DFT results

We ran transition-state theory with Eckart tunneling on r²SCAN-D4//ωB97X-D3(BJ) on the exchange reaction WH2F4(g) + AlH3(g) → WH3F3(g) + AlH2F(g) (remark: not checked against measurements; in ωB97M-V at 300 °C it's limited by collisions, so only an upper bound; part of the path wasn't followed, so the barrier may be higher; overstated, as the saddle lies below the reactants; the pair may be trapped as a complex) and found that its log10 of the rate constant in cm³ molecule⁻¹ s⁻¹ (100 °C, high-pressure limit) is -9.4, its log10 of the rate constant in cm³ molecule⁻¹ s⁻¹ (200 °C, high-pressure limit) is -9.3, its log10 of the rate constant in cm³ molecule⁻¹ s⁻¹ (300 °C, high-pressure limit) is -9.3 and its log10 of the rate constant in cm³ molecule⁻¹ s⁻¹ (400 °C, high-pressure limit) is -9.5.
When randomly placed Ni atoms on Rh sites in RhAl (Pm-3m) (2.8 per 100 lattice sites, or 6% of the Rh sites) is calculated with DFT (PBEsol), the root-mean-square displacement of the atoms from their lattice sites is 0.02 Å and the largest principal strain against the perfect crystal at equal volume (in any cell, uncertain by up to 2 points) is 0.2 %.
We ran LAK with a full core hole on r²SCAN geometries on an O atom (neighbours Zn at 1.94 Å (which has 4 O), Zn at 1.96 Å (4 O), In at 2.10 Å (5 O), Zn at 2.15 Å (4 O)) in amorphous indium zinc oxide with an atomic In:Zn ratio of 1:3 (pristine structure from quench run 6, 1 eV line broadening, absolute energy scale set by the measured peak of ZnO) (remark: not checked against measurements; a learned potential made the glass) and found that its peak cross-section of the O K-edge absorption (1st of 4 peaks) is 1.04 Mb, its peak cross-section of the O K-edge absorption (2nd of 4 peaks) is 0.89 Mb, its peak cross-section of the O K-edge absorption (3rd of 4 peaks) is 0.48 Mb and its peak cross-section of the O K-edge absorption (4th of 4 peaks) is 0.37 Mb.
We ran DD-PBE0 on HSE06 geometries on W on Al's site in wurtzite AlN (P63mc) (charge 0, spin 3/2, about Cs symmetry, nucleus: Al with 4 N at 1.86 to 1.90 Å, 3.31 Å from the atom with the most spin, mean of 2 alike) (remark: the ground state is unsure) and found that its quadrupole coupling eQVzz/h of ²⁷Al is 2.35 MHz and its net spin on the atom (in its Voronoi cell) is 0.013 electrons.